Simulation summary

crystal & method & remark & Si-F distance in the transition state (breaking bond) [Å] & magnitude of the transition state's imaginary frequency (rigid slab) [cm-1] & net Bader charge on the adsorbate in the transition state [e] & zero-point correction to the forward barrier [eV] \\
\hline
SiHF3* → SiHF2* + F* on the Si-terminated TaSi2(10-12) surface & rev-vdW-DF2 & a lower path, on which other bonds change too, may exist & 1.74 & 65 & -0.35 & -0.04 \\